* AgCu₄ (101) surface [No. 123], slab thickness = 10.6 Å: r²SCAN E_surf 1.6 J m-2
* Sr₂PtIn₆ (10-10) surface [No. 164], slab thickness = 11.2 Å: r²SCAN average nearest-neighbor distance ⟨dNN⟩ 2.907 Å, slab thickness between the outermost nuclei 9.716 Å, shortest interatomic distance d_min 2.726 Å
* CsH4AlO2F4 [C2/c], neutral Al interstitial, 24-atom cell, from the pure elements: HSE06 E_f 1.8 eV
* ZnGeO3 [Pnma], P substituting for Zn, 1 in 8: PBEsol+D3(BJ) calculated occupied-unoccupied gap 0.000 eV
* Fe₃Sn (111) surface [No. 221], slab thickness = 4.3 Å: PBEsol+SOC magnetization M 1.8 Bohr magnetons per atom
* RaThN₂ [No. 194], neutral Arᵢ defect, calculated in a cell of 32 atoms: r²SCAN calculated largest gap near EF 0.973 eV, calculated occupied-unoccupied gap 0.973 eV
* Tl₂SeCl₂Br₄ (101) surface [No. 87], slab thickness = 17.4 Å: LDA ionization energy 6.6 eV
* MgHfZnCd [Pmmm]: HSE06 density of states N(E) averaged over approximately EF ± 0.4 eV 0.308 states/eV per atom
* Ba2VO4 [I4/mmm]: HSE06 calculated band gap 2.1 eV
* Ga₈N₇P [No. 8]: LDA calculated largest gap near EF 0.823 eV, calculated occupied-unoccupied gap 0.823 eV
* MgZn6Se7 [R3m], neutral Se vacancy (site 2 of 7), 42-atom cell, from the pure elements: TM (remark: doubtful: it includes the strain energy of another functional's geometry) E_f 3.6 eV
* Hf₅Si₃ [No. 193], Be_{Si} defect, 1-in-12 replacement: optPBE-vdW density of states N(E) averaged over approximately EF ± 0.4 eV 0.513 states/eV per atom
* Sc₆AgTe₂ [No. 189], neutral Ag_{Te} defect, calculated in a cell of 27 atoms: LDA density of states N(E) averaged over approximately EF ± 0.4 eV 1.303 states/eV per atom
* ordered Cd₀.₆Zn₀.₄S₀.₂Se₀.₈ (11-20) surface [No. 160], slab thickness = 4.1 Å: MACE-MPA-0+D3(BJ) (machine-learned potential) E_surf 0.4 J m-2
* ScIrO4 [P21/c], Pd substituting for Ir, 1 in 8: TM (remark: doubtful: it includes the strain energy of another functional's geometry) substitution energy E_sub 1.1 eV
* CuZrI₆ [No. 5], neutral Vac_{Zr} defect, calculated in a cell of 32 atoms: r²SCAN+rVV10 total magnetization of the cell 2 Bohr magnetons, largest local magnetic moment (spin contribution) 0.309 Bohr magnetons
* BaVS₃ (110) surface [No. 20], slab thickness = 17.2 Å: r²SCAN magnetization M 0.2 Bohr magnetons per atom
* cubic InP (110) surface [No. 216], slab thickness = 14.5 Å: HSE12s calculated Eg^dir 1.753 eV [experiment: bulk InP (F-43m): band gap = 1.34 eV (298 K)]
* MgLaAu₄Zn₂ [No. 166]: PBEsol softest optical mode frequency at q = 0 (negative if unstable) 49.27 cm^-1
* Bi₄V₂O₁₁ [No. 2], Mo_{V} defect, 1-in-4 replacement: HSE06 (remark: doubtful: the cell isn't fully relaxed) calculated largest gap near EF 1.713 eV, calculated occupied-unoccupied gap 1.713 eV, total magnetization of the cell 1 Bohr magnetons, largest local magnetic moment (spin contribution) 0.478 Bohr magnetons
* Ba₂LaTaO₆ [No. 148], Bi_{Ba} defect, 1-in-6 replacement: mBEEF calculated largest gap near EF 1.954 eV, calculated occupied-unoccupied gap 0.924 eV
* Ta₂Nb₄As₃P₃ [No. 1], Zr_{Nb} defect (site 3 of 4), 1-in-16 replacement: HSE06 substitution energy E_sub -0.4 eV
* Sc2MnTeO8 [Cmmm], neutral Sc vacancy, 24-atom cell: PBEsol total magnetization of the cell 2.956 Bohr magnetons, largest local magnetic moment (spin contribution) 1.793 Bohr magnetons
* AgCdAlTe₃ (010) surface [No. 8], slab thickness = 6.6 Å: HISS+SOC ionization energy 5.9 eV
* βII-Li₂MnSiO₄, Fe_{Mn} defect, 1-in-4 replacement: RS-DDH calculated occupied-unoccupied gap 4.818 eV, total magnetization of the cell 19 Bohr magnetons, largest local magnetic moment (spin contribution) 4.297 Bohr magnetons
* Sr₂Hg₃Al [No. 187]: HSE06 (remark: doubtful: it includes the strain energy of another functional's geometry) E_f -0.5 eV atom⁻¹
* Ti₂InN [No. 194], Na_{In} defect, 1-in-8 replacement: PBEsol density of states N(E) averaged over approximately EF ± 0.4 eV 0.563 states/eV per atom
* BaAg₂Al₂ [No. 129]: PBEsol B0 58 GPa
* HfFeIr₂Ni₂Ga₂ [No. 115]: MACE-MPA-0 (machine-learned potential) V/N 14 A^3/atom
* In₇As₃Sb₄ [No. 160]: HSE06 calculated occupied-unoccupied gap 0.000 eV
* Zn2SeTe [I-42d]: HSE06 V/N 26 A^3/atom
* Li₂MgZrSe₄ [No. 10]: AM05 calculated band gap 0.4 eV